BiRb₂SbO₄ in C2
functional: PBEsol+D3(BJ)
hole mass (harmonic mean over directions): 2.221 m_e

Li₃NaCl₄ in Imm2
functional: r2SCAN
hole mass (harmonic mean over directions): 1.242 m_e
highest zone-centre vibration of the computed cell: 392.3 cm⁻¹

BiSr₄Rb₃KAs₃ in I4mm
functional: PBEsol
hole mass (harmonic mean over directions): 0.855 m_e
highest zone-centre vibration of the computed cell: 160.1 cm⁻¹
energy of mixing from KRb3Sr4Bi4 and KRb3Sr4As4 in the I4mm structure: 8.616 meV/atom

AlInCu₂O₄ in C2/m
functional: LDA
remark: doubtful
hole mass (harmonic mean over directions): 2.899 m_e

RbIF₂ in P6₃/mmc
functional: PBEsol
hole mass (harmonic mean over directions): 1.457 m_e
elastic constant C11: 20.93 GPa
elastic constant C12: 10.38 GPa
elastic constant C13: 12.38 GPa
elastic constant C33: 22.91 GPa

GeSi₄C₄Sn in I-4
functional: mBEEF
remark: doubtful
hole mass (harmonic mean over directions): 0.681 m_e

Y₂MgSiO₆ in I4/m
functional: r2SCAN+D3(BJ)-ATM
remark: doubtful
hole mass (harmonic mean over directions): 2.345 m_e

CdAgCl₃ in C2/m
functional: r2SCAN
remark: doubtful
hole mass (harmonic mean over directions): 2.269 m_e

BiYCd₂O₆ in R3
functional: vdW-DF3-opt2
hole mass (harmonic mean over directions): 3.342 m_e

Cs2CaGeCl6 in Fm-3m
functional: WC
hole mass (harmonic mean over directions): 0.967 m_e

AsAt₃ in R-3
functional: PBEsol
hole mass (harmonic mean over directions): 1.066 m_e

WZnSrO₅ in C2/c
functional: r2SCAN+D3(BJ)-ATM
hole mass (harmonic mean over directions): 1.054 m_e

CaSiN2 in I-42d
functional: r2SCAN+rVV10
hole mass (harmonic mean over directions): 1.292 m_e

Mg₂SiGeSe₆ in R3
functional: r2SCAN
hole mass (harmonic mean over directions): 0.523 m_e

MgMoTeO₆ (magnesium telluromolybdate) in P312
functional: mBEEF
hole mass (harmonic mean over directions): 1.398 m_e

YIn₂ScN₄ in R3m
functional: PBEsol
hole mass (harmonic mean over directions): 0.409 m_e
shear modulus (Hill average): 107.7 GPa
Young's modulus (Hill average): 270.2 GPa
elastic constant C11: 348.6 GPa
elastic constant C12: 111.1 GPa

Zn₃MgSeTe₃ in R3m
functional: r2SCAN
hole mass (harmonic mean over directions): 0.284 m_e

Mo₂LaCsO₈ in P-3m1
functional: BEEF-vdW
remark: doubtful
hole mass (harmonic mean over directions): 4.086 m_e

Al₃Ga₄InAs₈ in R3m
functional: PBEsol
hole mass (harmonic mean over directions): 0.145 m_e
shear modulus (Hill average): 38.77 GPa
Young's modulus (Hill average): 97.74 GPa
elastic constant C11: 126.4 GPa
elastic constant C12: 41.91 GPa

BaY₂O₄ (barium yttrium oxide) in Fd-3m
functional: BEEF-vdW
hole mass (harmonic mean over directions): 1.510 m_e
shear modulus (Hill average): 33.25 GPa
Young's modulus (Hill average): 89.84 GPa
elastic constant C11: 127.5 GPa
elastic constant C12: 87.12 GPa
elastic constant C44: 46.41 GPa
experiment: BaY2O4 (orthorhombic, Pnma): Young's modulus = 108 GPa

GaIrTiMg in F-43m
functional: PBEsol
hole mass (harmonic mean over directions): 0.707 m_e
shear modulus (Hill average): 60.87 GPa
Young's modulus (Hill average): 162.2 GPa
elastic constant C11: 190.9 GPa
elastic constant C12: 146.5 GPa

Cu2CoSiS4 in Pc
functional: r2SCAN+rVV10
remark: not the ground state; doubtful
hole mass (harmonic mean over directions): 0.751 m_e

CsRbCaBrI3 in Imm2
functional: r2SCAN
remark: doubtful
hole mass (harmonic mean over directions): 1.885 m_e

CdPb₂S₂Se in P-3m1
functional: PBEsol
hole mass (harmonic mean over directions): 0.486 m_e
shear modulus (Hill average): 24.78 GPa
Young's modulus (Hill average): 65.90 GPa
elastic constant C11: 92.66 GPa
elastic constant C12: 50.57 GPa